With PET-OMat-S (machine-learned potential), we obtain for Cu-site Te in 2H delafossite AlCuO2 (1 out of 8) a substitution energy of 0.73 eV.

Calculations on C-site As in triclinic RbC2O2 (P-1) (1 out of 12) with PET-OMat-S+D3(BJ) (machine-learned potential) yield a substitution energy of 1.69 eV.

With rVV10, we obtain for In-site Pb (site 4 of 8) in monoclinic In4TeSe2S (Pm) (1 out of 16) a substitution energy of 1.03 eV.

With PET-OMat-S (machine-learned potential), we obtain for Se substituting for Sb (site 1 of 3) in Ga4AlSb5 (I-4m2) (1 in 15) a substitution energy of -0.50 eV.